DFT-HSE06 run on alpha-aluminium oxide, C-on-Al substitution paired with a Mg-on-Al substitution, charge +3, spin 3/2, about C1 symmetry, nucleus: O with 3 Al at 1.87 to 2.01 Å, 2.75 Å from the atom with the most spin (remark: the ground state is unsure) finished: N_p↑ − N_p↓ in the atom's PAW sphere = 0.596 electrons
DFT-HSE06 run on alpha-quartz SiO2 (space group P3221), Ag on Si's site, charge +1, spin 1, about C1 symmetry, nucleus: O with 2 Si at 1.60 to 1.62 Å, 5.35 Å from the atom with the most spin (remark: a lower, rearranged state exists; may be spin-contaminated) finished: N_p↑ − N_p↓ in the atom's PAW sphere = 0.052 electrons